{"compound": "B4 ZnO", "system": "complex of aluminum replacing zinc and a vacancy on the zinc sublattice, charge 0, spin 1/2, about C1 symmetry, nucleus: O with 3 Zn at 2.00 to 2.01 Å, with the most spin", "method": "HSE", "¹⁷O isotropic hyperfine coupling constant [MHz]": -55.1, "A_dip(¹⁷O) (A∥ = A_iso + 2A_dip) [MHz]": -127, "¹⁷O quadrupole coupling constant [MHz]": -13.3, "asymmetry parameter of the electric-field-gradient (EFG) tensor": 0.00, "spin-up minus spin-down electron count in the atom's Voronoi cell [electrons]": 0.867, "integrated s spin density inside the atomic PAW sphere [electrons]": 0.013}
{"compound": "rutile GeO2", "system": "complex of fluorine replacing oxygen and a vacancy on the germanium sublattice, charge -2, spin 1/2, about Cs symmetry, nucleus: O with 2 Ge at 1.91 Å, with the most spin", "method": "DD-PBE0 on HSE06 geometries", "¹⁷O isotropic hyperfine coupling constant [MHz]": -50.9, "A_dip(¹⁷O) (A∥ = A_iso + 2A_dip) [MHz]": -133, "¹⁷O quadrupole coupling constant [MHz]": -13.5, "spin-up minus spin-down electron count in the atom's Voronoi cell [electrons]": 0.893}
{"compound": "α-quartz SiO2", "space_group": "P3221", "system": "Zr on Si's site, charge -1, spin 1/2, about C2 symmetry, nucleus: O with 2 Si at 1.60 to 1.63 Å, 3.56 Å from the atom with the most spin, mean of 2 alike", "method": "PBEsol on HSE06 geometries", "remark": "a lower, rearranged state exists", "¹⁷O isotropic hyperfine coupling constant [MHz]": -27.2, "A_dip(¹⁷O) (A∥ = A_iso + 2A_dip) [MHz]": -0.64, "¹⁷O quadrupole coupling constant [MHz]": -5.21, "spin-up minus spin-down electron count in the atom's Voronoi cell [electrons]": 0.029}
{"compound": "monoclinic InGaZnO4", "space_group": "P2/m", "system": "complex of a zinc-on-gallium antisite defect and hydrogen in an interstitial position, Ga and Zn ordered in rows, charge +1, spin 1/2, about C1 symmetry, nucleus: O with 1 Ga at 1.94 Å and 2 Zn at 2.05 to 2.06 Å, with the most spin", "method": "r2SCAN on HSE06 geometries", "remark": "in a test radical the isotropic part was over 25% off the all-electron value", "¹⁷O isotropic hyperfine coupling constant [MHz]": -61.2, "A_dip(¹⁷O) (A∥ = A_iso + 2A_dip) [MHz]": -72.9}
{"compound": "rutile SnO2", "system": "gallium replacing tin, charge 0, spin 1/2, about C2v symmetry, nucleus: O with 2 Sn at 2.19 Å and 1 Ga at 2.20 Å, with the most spin", "method": "r2SCAN on HSE06 geometries", "remark": "in a test radical the isotropic part was over 25% off the all-electron value", "¹⁷O isotropic hyperfine coupling constant [MHz]": -78.9, "A_dip(¹⁷O) (A∥ = A_iso + 2A_dip) [MHz]": -101}
{"compound": "baddeleyite-type HfO2", "system": "complex of hydrogen in an interstitial position and hydrogen in an interstitial position, charge -1, spin 1/2, about Ci symmetry, nucleus: O with 3 Hf at 2.04 to 2.10 Å and 2 H at 2.10 to 2.30 Å, 2.1 Å from the atom with the most spin, mean of 2 alike", "method": "r2SCAN on HSE06 geometries", "remark": "this charge is never the stable one; in a test radical the isotropic part was over 25% off the all-electron value", "¹⁷O isotropic hyperfine coupling constant [MHz]": -5.29, "A_dip(¹⁷O) (A∥ = A_iso + 2A_dip) [MHz]": -1.46}
{"compound": "beta-Ga2O3", "system": "complex of fluorine replacing oxygen and a vacancy on the gallium sublattice, charge -1, spin 1/2, on the Ga site with 4 O at a mean 1.84 Å and the O site with 3 Ga at a mean 1.91 Å, about Cs symmetry, nucleus: O with 2 Ga at 1.97 to 1.98 Å, with the most spin", "method": "PBEsol on HSE06 geometries", "¹⁷O isotropic hyperfine coupling constant [MHz]": -26.1, "A_dip(¹⁷O) (A∥ = A_iso + 2A_dip) [MHz]": -108, "¹⁷O quadrupole coupling constant [MHz]": -10.5, "spin-up minus spin-down electron count in the atom's Voronoi cell [electrons]": 0.745}
{"compound": "baddeleyite (ZrO2)", "system": "carbon replacing oxygen, charge -1, spin 1/2, on the O site with 4 Zr at a mean 2.21 Å, about C1 symmetry, nucleus: O with 4 Zr at 2.14 to 2.28 Å, 2.68 Å from the atom with the most spin", "method": "DD-PBE0 on HSE06 geometries", "remark": "this charge is never the stable one", "¹⁷O isotropic hyperfine coupling constant [MHz]": -5.82, "A_dip(¹⁷O) (A∥ = A_iso + 2A_dip) [MHz]": -4.37, "¹⁷O quadrupole coupling constant [MHz]": -0.79, "spin-up minus spin-down electron count in the atom's Voronoi cell [electrons]": 0.025}
{"compound": "HfZrO4", "space_group": "Pc", "system": "Cu on Hf's site, polar orthorhombic phase, Hf and Zr in alternate (001) planes, charge -2, spin 1/2, about C1 symmetry, nucleus: O with 1 Hf at 2.11 Å, 2 Zr at 2.12 to 2.21 Å and 1 Cu at 2.19 Å, 2.19 Å from the atom with the most spin", "method": "HSE", "¹⁷O isotropic hyperfine coupling constant [MHz]": -25.5, "A_dip(¹⁷O) (A∥ = A_iso + 2A_dip) [MHz]": -7.99, "¹⁷O quadrupole coupling constant [MHz]": -0.70, "asymmetry parameter of the electric-field-gradient (EFG) tensor": 0.66, "spin-up minus spin-down electron count in the atom's Voronoi cell [electrons]": 0.043, "integrated s spin density inside the atomic PAW sphere [electrons]": 0.003}
{"compound": "alpha-Al2O3", "space_group": "R-3c", "system": "C on O's site next to a vacancy of O, charge -1, spin 1/2, about C1 symmetry, nucleus: O with 4 Al at 1.86 to 1.97 Å, 1.97 Å from the atom with the most spin", "method": "DD-PBE0 on HSE06 geometries", "¹⁷O isotropic hyperfine coupling constant [MHz]": -22.2, "A_dip(¹⁷O) (A∥ = A_iso + 2A_dip) [MHz]": -4.35, "¹⁷O quadrupole coupling constant [MHz]": 2.11, "spin-up minus spin-down electron count in the atom's Voronoi cell [electrons]": 0.035}
{"compound": "c-In2O3", "system": "lithium replacing indium, charge -1, spin 1/2, on the In site with 6 O at a mean 2.19 Å, about C1 symmetry, nucleus: O with 3 In at 2.17 to 2.28 Å, with the most spin", "method": "HSE", "remark": "this charge is never the stable one", "¹⁷O isotropic hyperfine coupling constant [MHz]": -49.1, "A_dip(¹⁷O) (A∥ = A_iso + 2A_dip) [MHz]": -127, "¹⁷O quadrupole coupling constant [MHz]": -13.3, "asymmetry parameter of the electric-field-gradient (EFG) tensor": 0.07, "spin-up minus spin-down electron count in the atom's Voronoi cell [electrons]": 0.861, "integrated s spin density inside the atomic PAW sphere [electrons]": 0.012}
{"compound": "Si2N2O", "space_group": "Cmc21", "system": "Fe on Si's site, charge -2, spin 2, about C1 symmetry, nucleus: O with 1 Si at 1.56 Å and 1 Fe at 1.88 Å, 1.88 Å from the atom with the most spin", "method": "PBEsol on HSE06 geometries", "¹⁷O isotropic hyperfine coupling constant [MHz]": -9.21, "A_dip(¹⁷O) (A∥ = A_iso + 2A_dip) [MHz]": -1.36, "¹⁷O quadrupole coupling constant [MHz]": -2.15, "spin-up minus spin-down electron count in the atom's Voronoi cell [electrons]": 0.129}